Simulation summary

crystal & symmetry & case & method & mean density of states in a window of roughly ±0.2 eV centred on E_F [states/eV per atom] \\
\hline
TiMo & Cmmm & (1 0 0) surface, 9.5 Å film & GGA-PBE & 1.339 \\
rock-salt HfN & Fm-3m & (0 0 1) surface, 4.5 Å film & DFT-LDA & 0.474 \\